baddeleyite-type HfO2, Si_Hf center, net spin 0 μB at charge 0 and 1 μB at charge -1, in a metastable form at charge 0 by DD-r2SCAN => (0/-) level relative to the valence band maximum 5.02 eV, (0/-) level's depth below the conduction band minimum 1.56 eV
BPSG with an atomic ratio B:P:Si = 3:2:14 (modeled as Si28B6P4O75), reaction P-O + NH3 → P-NH2 + H-O of one molecule with one P-O bond, at one 1.57 Å bond picked as typical, with the attacked P bonded to 4 O, and the leaving O to 1 P and 1 Si at an angle of 138° to the bond by r2SCAN+rVV10 (remark: barely checked against measurements; the glass is a bond-switching model; probably about 0.2 eV too low, to judge by coupled cluster on molecules; the highest of 2 saddles; the H passes by way of another atom; a higher saddle may lie on the way) => ΔE‡ (relative to the separated gas molecule and glass) 1.39 eV
amorphous Si3N4 with surface concentrations [F] = 4.3 nm⁻² and [NH] = 4.3 nm⁻², etch step (*N)3SiF + CHF3(g) → (*N)2SiF2 + *N(CHF2) (CHF3 breaking the Si-N back bond), at the Si that starts bonded to F at 1.58, N at 1.73, N at 1.77 and N at 1.80 Å, whose 1.73 Å bond breaks, 1.16 nm² cell by r2SCAN+rVV10 (remark: one patch of a glass that a learned potential made; one site of one small amorphous model; the surface is metastable, as it has a lower form) => Hirshfeld atomic charge q(Si) of the reacting atom at the TS 0.48 e, Hirshfeld atomic charge q(C) of the reacting atom at the TS 0.34 e, Hirshfeld atomic charge q(F) of the reacting atom at the TS -0.20 e
unimolecular decomposition IrF2(NH2)⁻ → NH2 + IrF2⁻ in vacuum by ωB97M-V//ωB97X-D3(BJ) (remark: not checked against measurements) => energy of dissociation at 0 K 2.07 eV
cubic Ta (Im-3m), (7 7 -2)-oriented surface, unreconstructed, vicinal to (110) by PBEsol (remark: not checked against measurements) => work function 4.4 eV
cubic CoAl intermetallic (Pm-3m), carbon diffusing interstitially by r2SCAN+rVV10 on rescaled r2SCAN geometries (remark: not checked against measurements; run without spin, though r2SCAN would give the crystal moments) => activation barrier for 3D migration neglecting zero-point vibrational energy 0.69 eV, energy barrier to diffusion in 3D with zero-point vibrational energy from r2SCAN 0.66 eV
OH-covered Cu2O(100) (5.6 bridging OH per nm²), a model for native Cu oxide, reaction O-H* + CoCp(CO)2 → O-Co(CO)2* + CpH (CoCp(CO)2 = dicarbonyl(cyclopentadienyl)cobalt), 1.43 nm² cell by optB88-vdW//r2SCAN+rVV10 (remark: not checked against measurements; a structure isn't fully relaxed) => reaction energy to the fully separated products, referenced to the separated reactants 0.89 eV, energy required to desorb the gaseous product 0.74 eV
alpha-quartz O2Si (P3_221), Al_Si-N_O associate, charge 0, spin 1, about C1 symmetry, nucleus: Al with 3 O at 1.69 to 1.70 Å and 1 N at 1.93 Å, part of the defect, 1.93 Å from the atom with the most spin by DD-PBE0 on HSE06 geometries => quadrupole coupling constant CQ(²⁷Al) 17.0 MHz, site spin magnetisation (Voronoi-cell integration) -0.003 electrons
asymmetric (-1 -1 0)/(-1 0 1) GB with 95° misorientation in FeB-type TiSi by PBEsol + Landauer transport (remark: the same calculation in r2SCAN missed its lab check on pure metals' clean boundaries; may depend on the cell's size; may not be converged) => specific resistance 5.54 fΩ m², mean probability of electron backscattering at the interface 58.4 %, areal Landauer conductance 0.1054 ×10¹⁵ S/m²
reaction Ir(EtCp)(cod)* → Ir(cyclo[CCH2CH2CHCHCH2CH2CH])(EtCp)* + H* on Ir(111) precovered with 5.0 O per nm², 1.61 nm² cell, cod: 1,5-cyclooctadiene by harmonic transition-state theory on rev-vdW-DF2 (remark: this method missed its lab check on clean surfaces' barriers; the barrier may be too high, as the path starts above the reactants' lowest state; may be too fast, as any rise to the separated fragments isn't counted) => log10(k1/s⁻¹), forward step, T = 200 °C 4.8, log10(k1/s⁻¹), forward step, T = 300 °C 6.2, log10(k1/s⁻¹), forward step, T = 400 °C 7.3
amorphous In-Ga-Zn oxide (In:Ga:Zn = 2:3:1), O atom (bonded to 2 Ga and 1 Zn; 3.15 Å from the defect) at an O vacancy (charge +2; the missing O was bonded to 1 In and 2 Ga; nearest metals In at 2.2 Å, Ga at 2.2 Å, Ga at 2.3 Å, In at 3.4 Å and Zn at 3.4 Å) by HSE06 on r2SCAN geometries (remark: such values missed their lab check; a learned potential made the glass) => C_Q(¹⁷O) 5.94 MHz
InGaZnO4 (P2/m), Os on Ga's site, Ga and Zn ordered in rows, charge +3, spin 1, about Cs symmetry, nucleus: Os with 5 O at 1.76 to 2.06 Å, part of the defect and with the most spin by HSE06 (remark: transition-metal guests' couplings missed their lab check; the orbital term is left out, and may be large; the isotropic part lacks core polarization; in a test radical the isotropic part was over 25% off the all-electron value) => axial part b of the ¹⁸⁹Os hyperfine interaction (A∥ = a_iso + 2b) 37.4 MHz
(100) silicon with a 2×1 dimer reconstruction and every dimer atom singly H-terminated, etch step (*Si)2(*SiH)SiCl + HF(g) → (*Si)2SiClF + *SiH2 (HF breaking the Si-Si dimer bond), 1.18 nm² cell by r2SCAN+rVV10 => Δμz per cell (TS − initial surface, z pointing out of the surface) 0.00 e Å, Hirshfeld atomic charge q(F) of the reacting atom at the TS -0.11 e, Hirshfeld atomic charge q(H) of the reacting atom at the TS 0.07 e, dipole change Δμ per cell along the outward surface normal (adsorbed-product state minus starting surface) 0.00 e Å
amorphous 5:1:6 indium-gallium-zinc oxide, O atom (neighbours Ga at 1.86 Å (which has 4 O), Zn at 1.96 Å (4 O), In at 2.15 Å (5 O), Zn at 2.29 Å (4 O); 2.83 Å from the defect) at an O vacancy (charge +2; the missing O was bonded to 1 In, 1 Ga and 2 Zn; nearest metals In at 2.2 Å, Zn at 2.6 Å, Zn at 2.8 Å, Ga at 2.9 Å and Zn at 3.0 Å) by LAK on r2SCAN geometries (remark: such values missed their lab check; a learned potential made the glass; the structure isn't a minimum in HSE06) => C_Q(¹⁷O) 4.29 MHz, EFG asymmetry parameter η 0.79
reaction Rh(CH2CHCHCH2)(Cp)* + O* → Rh(cyclo[CCHCHCHCH])(CH2CHCHCH2)* + OH* on Rh(211) by rev-vdW-DF2 (remark: DFT didn't follow the whole path) => carbon-hydrogen distance in the activated complex (bond being broken) 1.48 Å, H–O distance in the transition state, forming bond 1.25 Å, magnitude of the TS imaginary frequency with the slab atoms held fixed 1589 cm⁻¹, net atomic Bader charges summed over the adsorbate in the transition state -0.89 e, zero-point energy correction to the forward activation energy -0.12 eV
decomposition of surface-bound SiH2F to surface-bound SiHF and hydrogen adatom on Mo(111) by harmonic transition-state theory on RPBE//rev-vdW-DF2 => log10(k1/s⁻¹), forward step, T = 200 °C 10.3, log10(k1/s⁻¹), forward step, T = 300 °C 10.9, log10(k1/s⁻¹), forward step, T = 400 °C 11.2, 300 °C reverse rate constant per site at unit coverages, log10(k/s⁻¹) 8.8